## LiH2As3O9 (P21/c)
r2SCAN shifted to the HSE06 gap results
refractive index at 589 nm (at 57° from c): 1.66
refractive index at 589 nm (along b): 1.67
refractive index at 589 nm (at 27° from a): 1.68

## CoH2Br2 (C2/m)
r2SCAN+U+rVV10 results
energy above hull: 11 meV/atom
density: 3.56 g/cm³

## AlRuFeV (F-43m)
r2SCAN results
volume: 12 Å³ per atom

## ZnSrNa2Sb2 (Pmc21)
r2SCAN+rVV10 results
calculated least direct gap: 0.43 eV
calculated band gap with spin-orbit coupling: 0.27 eV

## Ga4PdIrY2 (Amm2)
r2SCAN results
interband ε2 (3 eV): 13
interband ε2 (5 eV): 10

## Ba2As2Se5 (Ima2)
r2SCAN+rVV10 results
energy above hull: 126 meV/atom
cohesive energy: 3.77 eV/atom
density: 4.91 g/cm³

## Nb6SrK2Cl18 (R-3)
r2SCAN results
shear modulus: 13.1 GPa
Young's modulus: 33.3 GPa
Poisson ratio: 0.27
density: 3.39 g/cm³
hydrostatic bulk modulus: 23.6 GPa
universal anisotropy index: 0.77

## BiAu3Ca2 (Pmm2)
r2SCAN results
nearest neighbours (Au–Au): 2.72 Å
nearest neighbours (Au–Bi): 2.84 Å
nearest neighbours (Ca–Au): 3.14 Å